Computed values

PW91 predicts that NiPtSi(11-20) surface in P3m1 (film 7.8 angstroms in thickness) has an electronic density of states near the Fermi level (within about 0.2 eV) of 0.564 states/eV per atom.

GGA-PBE gives SnPdNiAu(11-20) surface in P3m1 (film 6.0 angstroms in thickness) (remark: doubtful: it includes the strain energy of another functional's geometry) an E_surf of 0.9 J/m².

WC gives MoWGe2Si2(100) surface in C2/m (film 4.0 angstroms in thickness) a calculated VBM–CBM gap of 0.0 eV.

r²SCAN predicts that PbLi2GeS4 in I-42m has a unit-cell parameter a of 6.517 Å and a unit-cell edge length c of 7.863 Å. In experiments on it, a = 6.522, c = 7.76 Å (tetragonal, 173 K).

LDA predicts that the neutral magnesium vacancy (8-fold site) in CdMg3Li4 in R-3m (32-atom supercell) has an electronic density of states near the Fermi level (within about 0.4 eV) of 0.358 states/eV per atom.

LDA gives GeSiP2(010) surface in Cm (film 8.6 angstroms in thickness) (remark: doubtful: it includes the strain energy of another functional's geometry) an E_surf of 1.1 J/m².

PBE0@PBE gives HfGeO4 in Cmmm a calculated VBM–CBM gap of 4.0 eV.

PET-OMat-S (machine-learned potential) gives PbSi2GeSn2 in P3m1 an E_form of 0.2 eV atom⁻¹.

vdW-DF-cx predicts that Sn2Pb3S5 in C2/m has a calculated HOMO-LUMO gap of 0.089 eV.

r²SCAN+rVV10 gives the (110) surface of thortveitite-type Cd2As2O7 in C2/m (16.4 Å film) a calculated VBM–CBM gap of 2.4 eV.

PET-OMAD-S (machine-learned potential) predicts that Al3GaSbAs3 in R3m has an arithmetic mean of the Voigt and Reuss shear moduli of 34.21 GPa, a Hill-averaged Young's modulus of 86.56 GPa, an ω_max(Γ) of the simulation cell of 362.6 cm^-1 and an enthalpy of mixing ΔH_mix from the P-43m end members Al3GaSb4 and Al3GaAs4 of 21.14 meV per atom.

GGA-PBE predicts that Mn2P2S3Te3 in Cm has a magnetic moment of 0.9 Bohr magnetons per atom.

PBE+D3(BJ) predicts that neutral bismuth on the tellurium site (site 3 of 6) in BiSb5Se3Te6 in P1 (30-atom supercell, referenced to the pure elements) has an E_form of 0.4 eV.

GGA-PBEsol predicts that TiSiO4 in Cmmm has an ω_max(Γ) of the simulation cell of 849.0 cm^-1.

GGA-PBE gives a sheet of Cd2FeCoBr8 a mean nearest-neighbour distance of 2.655 Å, a thickness t measured between outermost atomic centres of 3.125 Å, a unit-cell parameter a of 7.748 Å, a cell length b of 13.71 Å, an average nearest-neighbor distance around Fe (CN = 6) of 2.639 Å and an average nearest-neighbor distance around Co (CN = 6) of 2.635 Å.

PET-OMAD-S (machine-learned potential) predicts that GaAlN2(100) surface in Pca2_1 (film 5.5 angstroms in thickness) has an E_surf of 1.8 J/m².